Simulation summary

crystal & symmetry & system & functional & remark & result \\
\hline
Zr2Co & I4/mcm, tetragonal & - & HSE & - & D(E) averaged from about 0.4 eV below to about 0.4 eV above EF 0.729 states/eV per atom; maximum zone-centre phonon frequency ω_max of the modelled cell 211.9 1/cm \\
BaZn & Pm-3m, cubic & - & HSE & - & D(E) averaged from about 0.4 eV below to about 0.4 eV above EF 0.714 states/eV per atom \\
ZrWCoSi2 & F222, orthorhombic & - & mBEEF & - & D(E) averaged from about 0.4 eV below to about 0.4 eV above EF 0.617 states/eV per atom; near-EF spin polarization -13.88 %; highest spin moment of any atom 1.511 Bohr magnetons \\
Ta3P5 & Cmcm & - & r²SCAN & doubtful: this method may have relaxed the cell to another structure than the given one & D(E) averaged from about 0.4 eV below to about 0.4 eV above EF 0.505 states/eV per atom \\
Sc6TeSe12 & R-3, rhombohedral & - & LAK & - & D(E) averaged from about 0.4 eV below to about 0.4 eV above EF 0.134 states/eV per atom \\
TiCo4Au & F-43m, cubic & - & GGA-PBEsol & doubtful & D(E) averaged from about 0.4 eV below to about 0.4 eV above EF 1.270 states/eV per atom; near-EF spin polarization -59.78 %; GH 85.06 GPa; E_VRH 223.7 GPa; elastic constant C11 303.3 GPa; elastic constant C12 150.8 GPa \\
CaCdSi & Cmcm, orthorhombic & - & AM05 & - & D(E) averaged from about 0.4 eV below to about 0.4 eV above EF 0.225 states/eV per atom \\
Ag3SbO4 & P-43n, cubic & uniaxial strain ∥ [110]: +1% & optB88-vdW & - & D(E) averaged from about 0.4 eV below to about 0.4 eV above EF 0.414 states/eV per atom \\
BaSr3Al8 & P3m1, trigonal & in the unit cell of BaCa3Al8 & OFR2 & - & D(E) averaged from about 0.4 eV below to about 0.4 eV above EF 0.470 states/eV per atom \\
LuPd2Ag & C2/m, monoclinic & - & AM05 & - & D(E) averaged from about 0.4 eV below to about 0.4 eV above EF 0.400 states/eV per atom \\
SrCu2Si2 & Fmmm, orthorhombic & - & DFT-LDA & - & D(E) averaged from about 0.4 eV below to about 0.4 eV above EF 0.329 states/eV per atom \\
AgSbAsF12 & P1, triclinic & - & HSE06+D3(BJ) & - & D(E) averaged from about 0.4 eV below to about 0.4 eV above EF 0.161 states/eV per atom; AgSb2F12–AgAs2F12 mixing energy (P-1 endmembers as reference) 1.026 meV/atom \\
BaAgGe3 & Fmm2 & - & HSE & - & D(E) averaged from about 0.4 eV below to about 0.4 eV above EF 0.231 states/eV per atom; maximum zone-centre phonon frequency ω_max of the modelled cell 206.9 1/cm \\
InScO2 & C2/m & - & r²SCAN+D3(BJ) & - & D(E) averaged from about 0.4 eV below to about 0.4 eV above EF 0.292 states/eV per atom \\
Fe2Al3 & P-3m1, trigonal & - & WC & - & D(E) averaged from about 0.4 eV below to about 0.4 eV above EF 0.719 states/eV per atom; highest spin moment of any atom 1.771 Bohr magnetons \\
HfV2Al2In2 & Imm2, orthorhombic & - & r²SCAN-L & - & D(E) averaged from about 0.4 eV below to about 0.4 eV above EF 0.596 states/eV per atom; HfV2In4–HfV2Al4 mixing energy (I4/mmm endmembers as reference) 46.59 meV/atom \\